Compound  Space group  Method  Remark  HSE06 main Raman peak position in the region above 50 cm⁻¹ [cm-1]  Absolute Raman efficiency of the dominant line above 50 cm⁻¹ at the HSE06 level [10⁻⁹ per cm and steradian]  HSE06 Raman efficiency summed over all non-longitudinal modes above 50 cm⁻¹ [10⁻⁹ per cm and steradian]  Fraction of the total integrated Raman intensity in the strongest peak (HSE06) [%]  Highest Γ-point phonon frequency without LO–TO splitting (HSE06) [cm-1]
CH₂O₂F₂·HF  P1̄, triclinic  HSE06+D3  relaxed again to an a axis 8% longer than its try's  3251  45.3  109.4  41  3496